Compound, Symmetry, Case, Method, Remark, Result, experiment
ordered InTe₀.₃₇₅Se₀.₃₇₅S₀.₂₅, "P3m1, trigonal", "Si(In) (site 4 of 8), 12.5% Si-doped", PBE0, doubtful, net spin moment of the cell 0.250 μB; largest spin moment on one atom 0.067 μB, -
Hf3ZrO8, I-42m, "neutral Hf vacancy (site 2 of 2), 24-atom cell, from the pure elements", MACE-MPA-0 (machine-learned potential), -, formation energy 16.1 eV, -
ordered GaAs₀.₂₅P₀.₂₅Sb₀.₅, "Pm, monoclinic", "Si(P), 1 of 4 replaced", r2SCAN+D4, doubtful: it includes the strain energy of another functional's geometry, substitution energy 1.2 eV, -
AuAgZn2, Fm-3m, "neutral Zn vacancy, 32-atom cell", revTPSS, -, density of states within about 0.4 eV of the Fermi level 0.257 states/eV per atom, -
trigonal Te (0001) surface, "P3₂21, trigonal", thickness t = 17.9 Å, LAK, -, work function 4.7 eV, "Te (hexagonal, P3121): work function = 4.95 eV"
anti-CdI2-type Ta₂C, -, -, DFT-PBEsol, -, formation energy -0.7 eV per atom, formation enthalpy = -202.92 kJ/mol (298 K)
TaMoN₂, "P-3m1, trigonal", "Nᵢ⁰, supercell size: 36 atoms, reference: pure elements", SevenNet-0 (machine-learned potential), -, formation energy 1.2 eV, -
Ga₂AlAsSb₂, "Imm2, orthorhombic", -, DFT-PBEsol, -, lattice constant a 4.234 Å; lattice constant b 4.241 Å; lattice constant c 17.85 Å; density 5.024 g/cm³; mean distance to the nearest neighbour 2.568 Å; shortest distance between two atoms 2.505 Å, -
Cr₃P, "I-4, tetragonal", "Co(Cr) (next to 12 Cr and 2 P), 4.17% Co-doped", DFT-PBE, -, density of states within about 0.4 eV of the Fermi level 1.008 states/eV per atom, -
VCrO₂Br₂, -, sheet, DFT-PBE, doubtful, density of states within about 0.4 eV of the Fermi level 0.481 states/eV per atom; spin polarisation near the Fermi level 99.97 %; energy of mixing from VOBr and CrOBr as such sheets 6.057 meV/atom, -
ZrTiH2, Pmmm, -, DFT (r2SCAN), -, density of states within about 0.4 eV of the Fermi level 0.543 states/eV per atom, -
W₂MoS₃Se₃, "Cm, monoclinic", "sheet, 1L nanosheet", PBE+D3(BJ), -, mean distance to the nearest neighbour 2.445 Å; height between the outermost atoms 3.445 Å; lattice constant a 3.221 Å; lattice constant b 16.70 Å, -
ordered NbW₀.₅Mo₀.₅S₄, "Pmm2, orthorhombic", "Se(S) (next to 1 Nb and 2 W), 1 of 16 replaced", PET-MAD-S 1.6 (machine-learned potential), doubtful: it includes the strain energy of another functional's geometry, substitution energy 0.4 eV, -
CoPtAl2, P4/mmm, -, DFT-PBE, -, magnetic moment 0.2 μB per atom, -
3R-MoS2, R3m, "sheet, 4 layers", DFT (LDA), -, hole mass (harmonic mean over directions) 0.670 m_e, -
CaMgSi (001) surface, "Pnma, orthorhombic", thickness t = 16.5 Å, r2SCAN+D3(BJ), -, ionization energy 2.6 eV, -
Co₃Pt₂Cu₃Al₈, "Pmm2, orthorhombic", -, DFT (LDA), -, calculated band gap 0.0 eV, -
2H-NbS₂, "P6₃/mmc, hexagonal", "sheet, thickness of 3 layers", PBE+D3(BJ), -, mean distance to the nearest neighbour 2.467 Å; height between the outermost atoms 15.12 Å; mean spacing of the layers 5.993 Å, -
Ga5P2As3, Imm2, "(100) surface, 7.9 Å film", MACE-MPA-0 (machine-learned potential), -, surface energy 0.6 J/m², -
L10 CuNi (110) surface, -, thickness t = 5.2 Å, DFT-PBEsol, -, mean distance to the nearest neighbour 2.437 Å; distance between the film's outermost nuclei 3.490 Å; shortest distance between two atoms 2.417 Å, -
CuGaTe₂ (11-20) surface, "R-3m, rhombohedral", thickness t = 4.0 Å, PET-OMat-S (machine-learned potential), -, surface energy 0.1 J/m², -
RuNi (100) surface, "C2/m, monoclinic", thickness t = 8.3 Å, DFT (LDA), -, mean distance to the nearest neighbour 2.504 Å; distance between the film's outermost nuclei 6.250 Å; shortest distance between two atoms 2.497 Å, -
Pb₃SnO₄, "Pm, monoclinic", "sheet, thickness of 2 layers", PBE+D3(BJ), -, mean distance to the nearest neighbour 2.215 Å; height between the outermost atoms 8.656 Å; mean spacing of the layers 5.886 Å, -
Si₂GeC, "P-4m2, tetragonal", -, PET-OMat-S (machine-learned potential), -, bulk modulus 114 GPa, -
ordered Hf₀.₅Ti₀.₅VO₄, "C222, orthorhombic", -, DFT-PBE, -, magnetic moment 0.2 μB per atom, -
MnBr₂, "C2/m, monoclinic", "Ag(Mn), 1 of 12 replaced", DFT (LDA), "doubtful: the moment doesn't fit the electron count, so bands are partly filled on this k-mesh", net spin moment of the cell 5.016 μB; largest spin moment on one atom 4.518 μB, -
W₂Mo (001) surface, "I4/mmm, tetragonal", thickness t = 9.4 Å, WC, -, work function 4.2 eV, -
C, -, sheet, DFT-PBEsol, doubtful, work function 4.3 eV, -
Ni, -, "(001) film, ~9 Å thick, outermost Ni replaced by Ru", DFT-PBEsol, -, mean distance to the nearest neighbour 2.449 Å; height between the outermost atoms 7.239 Å; distance from a replaced site to the nearest atom of the rest of the film 2.541 Å, -
ScNbSi4, Amm2, "(010) surface, 5.5 Å film", DFT (LDA), -, density of states within about 0.2 eV of the Fermi level 0.836 states/eV per atom, -
TaWCo₆, "P4/mmm, tetragonal", "Fe(W), 1 of 4 replaced", SevenNet-l3i5 (machine-learned potential), -, substitution energy -0.3 eV, -
In₅GaN₆, "Pmm2, orthorhombic", "S(N) (site 2 of 4), 1 of 12 replaced", SevenNet-0 (machine-learned potential), -, substitution energy -0.4 eV, -